Relaxed structures from a DFT study of interstitial O near the interface of amorphous Al2O3 on amorphous InGa3Zn2O8

They can include metastable forms and reference structures, such as a clean host or a free molecule. Learned potentials proposed many of the starting structures, and made any amorphous part.

A periodic cell (Al52Ga30In10O158Zn20), relaxed in r2SCAN:
270
Lattice="11 0 0 0 11 0 0 0 25.3497" pbc="T T T"
Ga 8.347 3.881 0.219
O 7.833 9.366 0.224
O 0.262 9.887 0.264
In 2.491 3.884 0.418
Zn 7.495 0.312 0.71
Zn 3.589 0.68 0.682
O 5.593 7.175 0.737
Ga 5.522 5.209 0.949
Ga 9.556 9.081 0.916
Ga 3.413 7.315 0.987
O 5.762 3.162 1.215
O 3.663 5.446 1.151
O 8.914 5.442 1.167
In 10.946 6.175 1.249
O 1.487 7.707 1.191
O 8.986 2.804 1.592
O 0.353 0.977 1.716
O 2.97 2.29 1.688
Zn 10.925 2.859 1.657
O 3.287 10.107 1.735
Zn 1.442 9.691 1.862
O 8.953 10.537 2.139
O 6.235 0.336 2.205
O 0.756 4.449 2.325
O 9.83 7.787 2.321
Ga 6.009 2.086 2.655
O 5.988 5.484 2.78
Zn 8.267 6.379 2.782
O 3.904 7.802 2.756
Ga 10.281 0.382 3.099
O 7.233 7.981 3.112
Zn 8.691 3.679 3.246
Ga 5.594 7.261 3.292
Ga 2.811 2.002 3.47
Ga 3.848 9.858 3.455
In 7.26 9.994 3.483
O 0.361 9.832 3.557
O 7.303 2.45 3.909
O 4.626 2.518 3.914
Zn 4.729 4.559 3.869
O 0.899 6.701 3.871
Ga 10.691 8.081 3.934
O 2.875 0.339 4.149
Ga 1.225 4.789 4.077
O 10.013 1.802 4.264
O 8.697 5.218 4.318
Zn 2.765 7.103 4.278
O 5.397 9.746 4.435
O 1.72 2.917 4.6
O 3.06 5.184 4.657
O 2.914 8.875 4.997
O 8.586 10.655 4.982
O 5.115 7.191 5.123
Zn 1.555 10.306 5.062
Ga 8.293 1.51 5.177
O 5.834 4.276 5.543
Ga 5.397 2.487 5.679
O 10.124 8.108 5.656
Zn 10.763 2.828 5.841
O 0.509 4.701 5.833
Ga 4.542 8.78 5.978
O 6.597 1.154 6.098
In 7.801 4.862 6.229
Zn 4.889 5.867 6.417
O 8.797 2.823 6.461
In 2.418 3.916 6.545
Zn 10.802 6.397 6.545
In 9.097 9.564 6.742
O 3.911 2.307 6.829
O 0.936 10.513 6.802
O 4.462 10.368 7.011
O 7.101 9.123 7.26
Ga 6.254 10.74 7.252
Zn 2.257 0.847 7.371
O 1.014 2.457 7.436
O 9.236 5.728 7.404
O 1.368 7.175 7.417
O 3.652 5.115 7.744
O 6.419 5.921 7.675
O 4.311 7.971 7.783
Ga 0.981 8.911 7.767
O 8.996 0.274 8.052
O 6.321 3.319 8.108
In 8.004 2.116 8.403
O 10.223 8.942 8.483
Ga 4.756 1.993 8.556
Zn 2.875 6.812 8.643
O 6.203 0.829 8.765
Ga 5.311 4.753 8.819
In 6.283 7.703 8.833
Ga 3.969 9.73 8.796
O 3.387 0.725 8.977
O 2.166 9.39 9.048
Ga 0.336 2.698 9.174
Zn 9.315 5.273 9.207
O 9.556 3.298 9.422
O 4.514 3.288 9.836
O 1.603 3.918 9.789
O 5.513 9.45 9.82
Ga 9.645 10.958 9.786
O 0.218 0.971 9.912
O 8.03 7.118 9.902
Ga 9.672 7.953 9.946
O 5.064 6.18 9.972
Zn 1.94 0.08 10.232
O 10.526 6.376 10.254
O 8.226 1.025 10.531
Zn 6.315 0.072 10.631
O 2.47 6.944 10.692
Ga 3.032 3.283 10.846
O 9.79 9.504 11.014
In 1.031 5.409 11.249
O 3.004 9.896 11.354
O 2.427 1.726 11.573
In 9.139 2.587 11.645
Zn 7.716 6.313 11.71
Ga 4.294 6.437 11.656
O 5.328 1.014 12.03
O 10.954 3.586 11.954
O 3.341 4.709 12.036
Ga 2.246 8.397 11.953
O 8.167 4.47 12.074
O 5.984 6.98 12.334
Zn 3.654 0.238 12.545
O 10.248 1.101 12.848
Ga 1.038 1.508 12.813
O 8.454 7.839 12.93
Ga 9.826 9.09 12.864
O 3.466 7.504 13.043
O 0.623 8.314 12.96
O 0.686 5.635 13.319
Ga 6.153 1.898 13.37
O 1.931 0.044 13.528
Ga 6.683 8.257 13.5
O 7.993 2.158 13.597
O 5.938 3.713 13.602
Al 0.053 4.054 13.684
Zn 4.07 4.2 13.729
O 6.565 10.054 13.748
Al 7.797 4.106 13.782
O 1.263 2.829 14.049
Al 0.729 7.073 14.276
O 9.712 10.023 14.442
Ga 9.429 0.951 14.592
O 9.527 4.052 14.563
O 7.483 5.62 14.746
Al 3.743 7.524 14.857
O 4.194 5.721 15.023
O 5.497 1.382 15.082
O 5.77 7.627 15.078
O 3.387 9.33 15.113
Al 2.019 10.485 15.166
O 2.087 6.827 15.315
O 10.335 7.293 15.293
Al 6.465 10.864 15.283
O 3.282 3.445 15.48
Al 5.875 5.798 15.603
Al 8.776 6.498 15.688
Al 1.461 2.525 15.826
O 8.057 0.393 15.888
O 10.539 1.915 15.887
Al 2.544 5.143 15.877
O 2.311 0.978 16.043
Al 9.968 8.997 15.952
O 0.695 9.661 16.048
Al 4.788 2.713 16.141
O 0.849 4.29 16.08
O 8.286 8.216 16.079
Al 9.861 3.592 16.374
O 5.846 4.128 16.441
O 5.767 9.824 16.499
Al 6.614 8.226 16.717
Al 4.103 9.39 16.75
O 8.144 2.883 16.934
O 9.022 5.197 16.899
O 4.102 7.673 17.012
O 6.716 6.379 17.156
Al 7.36 4.428 17.341
Al 8.033 1.225 17.463
O 4.377 1.966 17.648
O 2.69 5.317 17.62
O 2.941 10.222 17.655
O 1.607 2.549 17.799
Al 1.192 9.633 17.781
Al 2.748 1.05 17.918
Al 2.938 6.992 18.148
O 10.25 9.12 18.097
O 10.364 3.474 18.207
Al 1.242 4.355 18.242
O 1.473 7.969 18.237
O 6.605 0.629 18.317
O 6.913 8.551 18.445
O 9.425 0.821 18.479
O 0.954 0.213 18.596
Al 10.989 1.817 18.55
O 0.182 5.748 18.56
Al 9.534 5.065 18.95
Al 7.316 6.845 18.913
Al 10.819 7.443 18.947
O 7.577 4.788 19.065
O 9.06 6.875 19.082
Al 5.211 1.573 19.199
Al 9.526 10.252 19.34
Al 6.453 10.078 19.368
O 4.803 9.364 19.649
O 3.479 0.955 19.664
O 3.533 6.82 19.781
O 1.934 4.262 20.032
O 6.037 2.923 20.123
O 6.032 6.452 20.078
O 8.03 10.073 20.222
O 0.529 1.897 20.268
Al 1.05 0.152 20.484
Al 6.215 4.712 20.512
O 5.793 0.474 20.615
Al 4.976 7.838 20.637
O 2.181 9.75 20.588
O 9.849 4.708 20.673
O 0.258 7.5 20.668
Al 3.858 10.487 20.669
Al 3.001 5.492 20.791
O 10.506 10.32 20.775
Al 1.378 3.054 21.219
O 4.432 4.606 21.376
Al 6.636 1.83 21.475
Al 0.116 5.83 21.528
Al 1.804 8.148 21.524
O 6.316 8.574 21.63
O 1.875 6.25 21.917
O 3.663 8.204 21.888
Al 7.677 9.563 21.888
O 8.316 2.342 21.974
O 7.25 4.881 22.025
Al 8.937 4.212 22.139
O 2.749 2.452 22.239
O 1.08 0.386 22.285
O 0.49 3.994 22.386
O 3.993 10.937 22.479
Al 10.694 10.164 22.59
Al 4.192 3.398 22.655
O 9.163 9.049 22.721
O 5.686 2.462 22.842
O 9.852 6.033 22.767
O 7.174 0.088 22.856
Al 2.555 0.828 23.038
O 0.882 8.812 23.032
Al 6.63 5.756 23.445
Al 8.503 1.345 23.459
O 5.054 6.374 23.452
Al 9.3 7.465 23.549
Al 4.268 7.899 23.484
Al 5.445 10.791 23.526
O 10.01 0.47 23.873
O 9.306 3.771 23.937
Al 0.072 3.98 24.059
O 7.633 7.098 24.05
O 5.429 9.133 24.157
O 4.08 3.476 24.422
O 2.934 8.002 24.636
O 2.153 0.554 24.698
Al 5.741 2.592 24.769
O 6.67 4.558 24.825
Al 1.104 8.369 24.774
O 5.17 0.854 24.908
O 7.568 1.913 24.868
O 0.946 5.171 25.005
O 10.311 7.693 24.994
O 0.559 2.599 25.056
Al 6.626 8.184 25.071
Al 0.434 0.747 25.202

A periodic cell (Al104Ga60In20O317Zn40, charge +2), relaxed in HSE06:
541
Lattice="11 11 0 -11 11 0 0 0 25.3497" pbc="T T T"
Ga -2.633 3.919 0.219
O -3.144 9.359 0.218
O 7.85 9.356 0.221
Ga -2.639 14.892 0.183
O 0.279 9.891 0.266
O 0.268 20.899 0.27
In 2.532 3.899 0.397
In 2.544 14.895 0.385
O -5.376 7.2 0.737
O 5.602 7.191 0.678
Zn -3.469 11.312 0.664
Zn 7.485 11.29 0.676
Zn -7.415 11.682 0.664
Zn 3.584 11.676 0.668
Ga -1.418 9.073 0.899
Ga -5.452 16.239 0.95
Ga 5.542 16.245 0.94
Ga -1.424 20.085 0.913
Ga 3.461 7.332 0.98
Ga 3.419 18.333 0.985
O -2.049 5.477 1.136
O 3.691 5.461 1.126
O -2.063 16.451 1.108
O 3.685 16.466 1.115
In -0.023 6.183 1.214
O 1.524 7.706 1.169
O -5.194 14.197 1.196
O 5.779 14.177 1.198
In -0.041 17.182 1.197
O 1.496 18.708 1.168
O -1.986 13.805 1.542
O -2.016 2.849 1.6
Zn -0.068 2.882 1.647
Zn -0.031 13.876 1.627
O 0.345 0.995 1.728
O -7.728 10.123 1.738
O 3.295 10.104 1.738
O 0.364 11.984 1.725
O -8.007 13.315 1.674
O 2.956 13.304 1.671
Zn -9.569 9.688 1.876
Zn 1.449 9.677 1.867
O -2.013 10.531 2.11
O 8.977 10.531 2.138
O 6.274 11.35 2.207
O -4.703 11.381 2.173
O 0.743 4.485 2.338
O -1.125 7.789 2.312
O -1.126 18.783 2.308
O 0.71 15.499 2.35
Ga -4.955 13.114 2.617
Ga 6.041 13.098 2.617
Zn -2.703 17.406 2.699
O -5.018 5.509 2.782
Zn -2.699 6.399 2.751
O -7.086 7.818 2.753
O 3.949 7.796 2.771
O -5.005 16.521 2.794
O -3.746 7.981 3.128
O 7.264 7.984 3.112
Ga -0.703 11.363 3.096
Ga 10.286 11.389 3.115
Zn -2.271 14.624 3.2
Zn -2.314 3.668 3.272
Ga -5.396 7.29 3.291
Ga 5.629 7.292 3.37
Ga -7.16 9.889 3.447
Ga 3.863 9.87 3.447
In -3.716 9.996 3.407
In 7.3 9.997 3.457
Ga -8.167 13.039 3.454
Ga 2.814 13.016 3.454
O 0.382 9.827 3.578
O 0.368 20.841 3.579
O 0.953 6.728 3.903
Ga -0.286 8.074 3.937
O 4.638 13.548 3.858
O 7.268 13.458 3.948
O -6.332 13.565 3.88
Zn -6.228 15.598 3.919
Zn 4.76 15.578 3.891
O 0.97 17.767 3.93
Ga -0.299 19.087 3.945
O -3.711 13.463 3.95
Ga 1.253 4.823 4.074
O -8.123 11.381 4.13
O 2.882 11.352 4.134
Ga 1.243 15.867 4.068
O -2.215 16.204 4.204
O -1.001 1.828 4.283
O -2.298 5.235 4.3
Zn 2.804 7.129 4.297
O -5.572 9.779 4.346
O -1.005 12.802 4.26
Zn 2.827 18.166 4.341
O 5.431 9.706 4.374
O 1.76 2.97 4.577
O 1.727 13.952 4.573
O 3.107 5.213 4.703
O 3.091 16.205 4.673
O -2.389 10.643 4.902
O 2.974 8.901 5.019
O -8.02 8.957 5.037
O 8.598 10.678 4.959
O -5.889 7.242 5.134
Zn 1.609 10.312 5.092
Zn -9.401 10.362 5.093
O 5.204 7.18 5.212
Ga -2.698 12.474 5.183
Ga 8.297 12.523 5.209
O -0.942 8.019 5.631
Ga -5.484 13.459 5.572
Ga 5.47 13.466 5.559
O -5.037 15.282 5.638
O 5.891 15.273 5.618
O -0.992 19.019 5.621
Zn -0.176 13.845 5.736
O 0.516 4.703 5.825
O 0.506 15.709 5.814
Zn -0.283 2.892 5.852
Ga -6.322 8.911 5.942
Ga 4.632 8.834 5.959
In -3.079 15.876 6.044
O 6.633 12.173 6.125
In -3.197 4.967 6.187
O -4.327 12.162 6.162
Zn 4.813 16.88 6.4
O -2.243 2.862 6.5
In 2.436 3.907 6.515
Zn 4.903 5.834 6.505
O -2.213 13.836 6.479
In 2.449 14.915 6.499
Zn -0.271 6.322 6.588
In -1.99 9.483 6.623
Zn -0.26 17.359 6.565
In 9.106 9.587 6.698
O 0.608 10.345 6.691
O 4.03 13.465 6.736
O 0.554 21.332 6.658
O -6.907 13.559 6.763
O 4.531 10.438 6.967
O -6.437 10.519 6.951
O -3.994 9.132 7.127
O 7.076 9.172 7.219
Ga 6.297 10.825 7.377
O 0.973 13.496 7.425
O -1.879 16.719 7.415
O 0.982 2.495 7.456
O -1.861 5.773 7.464
O 1.24 7.113 7.525
Ga -4.679 10.821 7.497
O 1.317 18.084 7.478
O -4.709 6.016 7.659
Zn 1.583 11.649 7.688
O 3.621 16.126 7.736
Ga 0.867 19.79 7.724
O 3.555 5.179 7.791
O 4.253 8.029 7.757
O -6.779 8.111 7.802
Ga 0.819 8.823 7.773
Zn -9.511 11.607 7.78
O -4.71 16.794 7.943
O -2.229 11.149 7.987
O 8.845 11.264 8.107
Ga 4.436 12.943 8.445
In -2.82 13.1 8.388
O -0.86 19.866 8.435
O -0.927 8.966 8.543
Ga -6.537 13.006 8.46
In 8.029 13.225 8.482
Ga 3.867 9.786 8.639
Ga -7.135 9.861 8.599
In -4.832 7.83 8.745
O 6.11 12.181 8.695
O -4.789 12.388 8.707
Zn 2.875 17.739 8.704
Zn 2.755 6.823 8.77
In 6.162 7.849 8.768
O -8.966 9.638 8.823
O 2.06 9.486 8.911
O 3.149 11.737 8.863
O -7.796 11.798 8.896
Ga 5.414 15.847 8.944
O -3.913 3.99 9.06
Ga -5.914 15.994 9.098
Ga 0.368 2.769 9.214
Zn -2.247 5.104 9.215
Ga 0.342 13.727 9.174
Zn -2.105 16.208 9.214
O -5.397 9.889 9.421
O -1.41 14.227 9.432
O -1.356 3.23 9.531
O 5.464 9.728 9.615
Ga -1.341 10.746 9.64
O 0.214 11.859 9.648
O 0.272 0.908 9.7
O 4.432 14.316 9.652
O -6.527 14.355 9.723
Ga 9.598 11.005 9.811
O 1.585 3.974 9.896
O 1.524 14.935 9.901
O -3.203 18.535 9.942
Ga -1.448 19.007 9.917
O -6.165 6.321 9.965
O -3.265 7.403 9.998
Ga -1.519 7.899 9.969
O -3.846 15.455 9.993
O 4.654 6.499 10.058
Zn 1.934 11.059 10.336
O -1.014 6.207 10.371
Zn -9.045 11.084 10.356
O -0.947 17.311 10.364
O -2.693 11.882 10.463
Zn -4.652 11.304 10.562
Zn 6.29 11.271 10.556
O 8.21 12.049 10.577
O 2.064 17.939 10.618
O 1.949 6.955 10.686
Ga 3.039 14.334 10.849
Ga 3.028 3.364 10.904
O -1.167 9.434 11.037
O -1.15 20.54 10.995
In 0.646 5.401 11.248
O -3.66 14.792 11.205
In 0.696 16.427 11.2
O -7.98 9.787 11.277
O 2.936 9.788 11.349
O -8.557 12.742 11.544
O 2.385 12.726 11.5
In -1.855 2.615 11.71
Zn -3.189 6.311 11.745
In -1.743 13.283 11.679
Zn -3.296 17.64 11.66
Ga 4.421 17.362 11.769
Ga 4.348 6.458 11.872
Ga 2.192 19.298 11.891
Ga 2.108 8.306 11.95
O -5.668 12.02 12.044
O 3.53 15.662 12.043
O -0.045 3.559 12.108
O 3.569 4.695 12.076
O 5.319 12.011 12.076
O -0.273 14.634 12.055
O -3.006 15.705 12.125
O -2.833 4.456 12.155
O -4.946 6.91 12.419
O 5.99 7.058 12.45
Zn -7.308 11.124 12.52
Zn 3.78 11.004 12.574
O -0.715 1.043 12.824
Ga 1.063 1.499 12.824
Ga -1.164 9.079 12.901
O -0.616 11.951 12.907
Ga 1.181 12.401 12.891
Ga -1.133 20.173 12.861
O -2.519 7.827 12.989
O 3.479 18.474 12.972
O -2.549 18.964 12.965
O 0.613 19.328 12.974
O 3.399 7.511 13.068
O 0.591 8.332 13.074
O 0.66 5.649 13.343
O 0.649 16.633 13.285
Ga 6.185 12.833 13.442
Ga -4.817 12.865 13.394
O -9.014 11.012 13.496
O -2.964 13.169 13.469
Ga -4.27 8.232 13.56
Ga 6.707 8.325 13.63
O 2.098 10.987 13.591
O 8.028 13.097 13.634
O 5.988 14.647 13.692
O -5.006 14.668 13.719
Al -3.187 4.09 13.848
Zn 4.117 4.156 13.807
O -4.43 10.035 13.778
O 6.493 10.107 13.847
Al 0.083 15.054 13.809
Zn 4.131 15.146 13.774
Al 0.15 4.061 13.893
Al -3.215 15.081 13.894
O 1.371 2.773 14.044
O 1.318 13.796 13.998
Al 0.715 7.056 14.339
Al 0.701 18.064 14.26
O -1.298 9.981 14.507
O 9.717 10.044 14.47
O -1.483 4.023 14.616
Ga 9.426 11.954 14.604
O -1.518 15.032 14.583
Ga -1.472 11.873 14.669
O -3.512 5.601 14.816
Al -7.253 7.506 14.822
O -3.506 16.632 14.793
Al 3.736 7.523 14.917
O 4.217 5.73 15.04
O 4.203 16.713 15.015
O -5.221 7.615 15.107
O -7.58 9.307 15.088
O -5.461 12.37 15.102
O 5.794 7.637 15.158
O 3.457 9.306 15.187
Al -8.95 10.467 15.151
O 5.496 12.381 15.155
O 2.096 6.817 15.348
Al 2.101 10.458 15.255
Al -4.512 10.842 15.312
O 2.091 17.822 15.254
O -0.671 18.291 15.304
O -0.657 7.26 15.387
Al 6.453 10.878 15.403
O 3.328 3.442 15.516
O 3.283 14.449 15.505
Al -5.128 5.798 15.647
Al -5.114 16.822 15.663
Al -2.224 17.514 15.748
Al 1.492 2.511 15.822
O 0.848 4.296 15.847
Al -2.23 6.483 15.755
Al 1.498 13.549 15.805
O 0.804 15.306 15.837
Al 2.522 16.151 15.845
O -0.445 1.917 15.881
Al 2.542 5.128 15.879
O -2.93 11.435 15.884
O 8.062 11.395 15.941
O -0.431 12.928 15.882
Al -1.01 8.961 16.013
O -8.674 11.96 16.034
Al -1.007 20.003 15.963
O 0.726 20.643 16.03
O -2.709 8.207 16.116
O 0.718 9.653 16.062
O 2.314 12 16.059
O -2.693 19.236 16.114
Al -6.167 13.713 16.17
Al 4.789 13.722 16.188
Al -1.175 3.56 16.398
Al -1.136 14.599 16.385
O -5.216 9.805 16.522
O -5.138 15.146 16.493
O 5.83 15.139 16.5
O 5.786 9.802 16.598
Al -6.882 9.354 16.738
Al -4.373 8.212 16.756
Al 6.66 8.232 16.795
Al 4.135 9.341 16.86
O -1.951 16.203 16.93
O -2.859 2.879 16.985
O -1.971 5.179 16.955
O -6.908 7.641 17.004
O -2.842 13.899 16.951
O 4.085 7.619 17.05
O -4.271 6.374 17.193
O -4.237 17.383 17.198
Al -3.644 4.427 17.38
Al -3.617 15.445 17.377
Al -2.964 12.24 17.477
Al 8.03 12.219 17.515
O 2.633 5.282 17.622
O -8.041 10.204 17.625
O 2.916 10.23 17.623
O 2.631 16.312 17.588
O -6.603 12.946 17.652
O 4.375 12.966 17.683
O 1.63 2.575 17.759
Al 1.189 9.636 17.798
O 1.615 13.604 17.771
Al 1.214 20.627 17.764
Al -8.231 12.031 17.903
Al 2.748 12.062 17.924
O -0.744 9.131 18.097
Al 2.934 17.975 18.148
O -0.722 20.129 18.089
O -0.581 3.483 18.195
Al 2.896 6.954 18.158
O -0.601 14.494 18.196
O 1.484 18.967 18.241
O 1.464 7.97 18.258
O -4.376 11.624 18.327
Al 1.26 4.332 18.363
O 6.613 11.62 18.369
Al 1.285 15.353 18.367
Al 0.022 1.812 18.523
O -4.079 8.536 18.481
O 6.942 8.527 18.523
O -1.553 11.84 18.463
O 9.468 11.836 18.467
Al 0.005 12.833 18.537
O 0.204 5.74 18.601
O -10.006 11.22 18.569
O 0.965 11.239 18.582
O 0.216 16.744 18.601
Al -3.672 6.835 18.95
Al -1.456 5.069 18.956
Al -0.176 7.44 18.973
Al -1.438 16.075 18.965
Al -3.652 17.828 18.973
Al -0.154 18.449 18.967
O -3.414 4.787 19.099
O -1.925 6.873 19.087
O -3.395 15.797 19.097
O -1.906 17.875 19.098
Al 5.218 12.546 19.221
Al -5.778 12.559 19.204
Al -1.456 10.279 19.335
Al 9.571 10.276 19.328
Al -4.538 10.064 19.396
Al 6.457 10.028 19.482
O -6.199 9.363 19.631
O 4.745 9.367 19.56
O -7.515 11.944 19.655
O 3.462 11.945 19.672
O 3.536 6.788 19.772
O 3.554 17.794 19.767
O 1.965 4.25 20.079
O -4.954 6.441 20.111
O 6.038 6.439 20.108
O -4.95 13.913 20.123
O 6.046 13.9 20.149
O 1.992 15.258 20.073
O 0.575 1.904 20.234
O -2.945 10.105 20.216
O 8.09 10.166 20.221
O 0.562 12.924 20.246
Al -9.906 11.159 20.463
Al 1.071 11.174 20.473
Al -4.782 15.697 20.534
Al 6.231 15.694 20.537
Al -6.005 7.844 20.623
Al 4.966 7.846 20.571
O -8.795 9.751 20.591
O 2.168 9.751 20.58
O 5.768 11.449 20.641
O -5.205 11.466 20.615
O -1.133 4.707 20.678
O 0.26 7.5 20.689
Al -7.123 10.484 20.667
Al 3.85 10.47 20.662
O -1.117 15.703 20.68
O 0.281 18.502 20.683
Al 3.025 5.494 20.83
O -0.475 10.343 20.762
Al 3.042 16.508 20.834
O -0.443 21.319 20.754
Al 1.394 3.028 21.247
Al 1.41 14.044 21.242
O 4.449 4.591 21.389
O 6.341 8.721 21.414
O 4.461 15.602 21.406
Al 0.131 5.823 21.538
Al 1.805 8.158 21.522
Al -4.342 12.816 21.472
Al 6.665 12.798 21.485
Al 0.142 16.831 21.541
Al 1.82 19.159 21.529
O -4.661 8.621 21.575
O 3.684 8.227 21.849
O 1.888 6.264 21.926
O -7.315 8.195 21.876
Al -3.296 9.585 21.878
Al 7.722 9.62 21.865
O 1.896 17.264 21.93
O -3.733 4.877 22.041
O -2.665 13.347 21.95
O 8.337 13.356 21.966
O -3.729 15.875 22.026
Al -2.049 4.213 22.141
Al -2.048 15.21 22.129
O -9.904 11.417 22.26
O 1.084 11.416 22.268
O -8.231 13.444 22.253
O 2.774 13.445 22.253
O 0.506 3.988 22.389
O 0.528 15.003 22.387
O -6.996 10.935 22.476
O 3.985 10.929 22.476
Al -0.288 10.181 22.579
Al -0.278 21.189 22.573
O -1.813 9.057 22.704
Al -6.784 14.377 22.653
Al 4.226 14.371 22.653
O -1.814 20.069 22.7
O -1.13 6.021 22.778
O -3.803 11.11 22.838
O 7.2 11.126 22.831
O -5.295 13.447 22.835
O 5.706 13.425 22.85
O -1.127 17.035 22.769
O 0.906 8.837 23.029
Al -8.432 11.818 23.035
Al 2.56 11.82 23.034
O 0.905 19.841 23.031
Al -4.349 5.771 23.445
O 5.094 6.425 23.373
Al -2.468 12.375 23.443
Al -4.35 16.77 23.428
O -5.912 6.411 23.46
Al -1.672 7.474 23.533
Al -6.713 7.925 23.48
Al 4.282 7.929 23.453
Al -5.534 10.816 23.509
Al 5.461 10.83 23.489
Al 8.542 12.395 23.464
Al -1.671 18.484 23.524
O -1.677 3.743 23.936
O -0.977 11.476 23.865
O 10.033 11.488 23.861
O -1.668 14.747 23.91
O -3.341 7.117 24.025
O -3.348 18.127 23.993
Al 0.088 3.968 24.06
O 5.486 9.15 24.066
O -5.538 9.154 24.13
Al 0.094 14.961 24.05
O -6.889 14.484 24.412
O 4.117 14.471 24.413
O 2.973 8.033 24.628
O 2.96 19.037 24.637
O 2.155 11.542 24.688
O -8.85 11.551 24.688
O -4.302 4.59 24.834
Al 1.137 8.392 24.767
O -3.42 12.927 24.843
Al -5.239 13.596 24.757
Al 5.767 13.581 24.77
O -4.311 15.593 24.813
Al 1.125 19.402 24.77
O 5.187 11.842 24.91
O -5.821 11.864 24.899
O 7.581 12.911 24.869
O 0.973 5.15 25.002
O -0.654 7.705 24.974
Al -4.355 8.19 25.045
Al 6.645 8.195 25.022
O 0.575 13.585 25.047
O 0.972 16.136 25.007
O -0.667 18.712 24.973
O 0.572 2.599 25.065
Al 0.44 0.755 25.21
Al 0.444 11.744 25.204
